{"formula": "BN (boron nitride)", "sg": "F-43m", "case": "ε_biax = -2% in the (001) plane", "expt.": "unstrained BN (zincblende, F-43m): band gap = 6.4 eV (300 K, indirect)", "xc": "GFN1-xTB (tight binding)", "theoretical bandgap energy [eV]": 9.9}
{"formula": "ordered AgGa1.75Al0.25", "sg": "Amm2", "xc": "DFT-PBEsol", "remark": "doubtful", "unit-cell parameter c [angstrom]": 12.57}
{"formula": "hcp cobalt metal", "case": "ε_biax = +2.4% in the (0001) plane", "xc": "SevenNet-0 (machine-learned potential)", "wavenumber of the lowest-lying optical phonon at the Brillouin zone centre (negative if imaginary) [cm^-1]": 130.5}
{"formula": "Ca2SnPBr3", "sg": "P4/mmm", "case": "ε_[100] = +1.5%, uniaxial", "xc": "r²SCAN+rVV10", "mean atomic volume [Å^3/atom]": 29}
{"formula": "Ta2WS6", "sg": "Cm", "case": "ε_biax = +2% in the (001) plane", "xc": "PBE+D3(BJ)", "mean atomic volume [Å^3/atom]": 19}
{"formula": "Sn2Pb5Si", "sg": "P3m1", "xc": "PET-MAD-S 1.6 (machine-learned potential)", "second-order elastic constant C44 [GPa]": 11.67, "ν_VRH": 0.331, "vL (polycrystal) [km/s]": 2.744, "aggregate shear-wave velocity VS [km/s]": 1.378, "Debye characteristic temperature from elastic data [K]": 137.9}
{"formula": "GaBNP", "sg": "P-6m2", "case": "ε_biax = +1.2% in the (0001) plane", "xc": "RPBE+D3", "elastic strain energy [meV atom⁻¹]": 7.329, "direction-averaged in-plane stress σip (positive for tension) [GPa]": 6.380}
{"formula": "NbVO5", "sg": "Cm", "case": "-2.4% biaxial strain in the (001) plane", "xc": "DFT-PBEsol", "theoretical bandgap energy [eV]": 1.7}